First-principles data

Within transition-state theory on ωB97M-V//r2SCAN+rVV10, the reaction O-[C8H11O2Si]* + HfCp(NMe2)3 → O-Hf(C5H5)(NMe2)2* + [C8H11O2Si]NMe2 (HfCp(NMe2)3 = (cyclopentadienyl)tris(dimethylamido)hafnium) at a full inhibitor layer of trimethoxy(phenyl)silane (bound by SiPh(OMe)3 + H* → SiC8H11O2* + CH4O; 2.1 per nm²) on OH-terminated amorphous SiO2 (4.1 OH nm⁻²) (in-plane cell area 1.45 nm², pressure of the gas 10 Pa) (remark: not checked against measurements; one patch of a glass that a learned potential made; the slab has a lower form; with estimated vibrations) is found to have a log10 of the rate constant of the reaction from the adsorbed state in s⁻¹ (250 °C) of -13.9.
The reaction Hf(NMe2)4 → Hf(NMe2)3* + NMe2* (dissociative adsorption) on non-crystalline HfO2 with an adsorbate-free surface (cell area 1.19 nm²) was studied in RPBE//r2SCAN+rVV10 (remark: not checked against measurements; one patch of a glass that a learned potential made), where its reaction energy (from the separated reactants to the product) equals -0.27 eV and its reaction energy (from the separated reactants to the product, at the best site found) equals -0.90 eV.
Cl at an interstitial site in amorphous InGaZnO4 formed by cooling at 3 K/ps (site where it relaxes to chloride at q = -1, with Cl–Zn bonds of 2.29 and 2.46 Å, Fermi level at the CBM, referenced to ½Cl2) was studied in HISS (remark: a learned potential made the glass; not checked against measurements; one site in one model), where its formation energy (charge -1) equals -1.50 eV.
Within transition-state theory on r2SCAN+rVV10, the reaction CoCp(CO)2 → Co(C5H5)(CO)* + CO* (CoCp(CO)2 = dicarbonyl(cyclopentadienyl)cobalt) at a full inhibitor layer of aniline (bound by aniline → C6H6N* + ½ H2; 1.9 per nm²) on Ru (0001), bare (in-plane cell area 1.57 nm², pressure of the gas 10 Pa) (remark: not checked against measurements; with estimated vibrations) is found to have a Arrhenius activation energy of the reaction from the adsorbed state (250 °C) of 0.54 eV, a log10 of the prefactor of the reaction from the adsorbed state in s⁻¹ (250 °C) of 13.1, a log10 of the rate constant of the reaction from the adsorbed state in s⁻¹ (250 °C) of 7.9, a log10 of the reverse rate constant in s⁻¹ (250 °C) of 3.9 and a log10 of the forward rate per site in s⁻¹, ignoring the reverse reaction (250 °C) of 4.2.
Within r2SCAN, interstitial S at the 52.2° Σ75 asymmetric GB in bcc Mo with (3 -4 0)/(2 -11 10) planes (position 1 in the MLIP stability order of 93 sites (most stable = 1), coverage of 0.67 solute atoms per nm²) (remark: not checked against measurements) is found to have a segregation energy from its most stable site in bulk Mo (negative if bound) of -3.06 eV.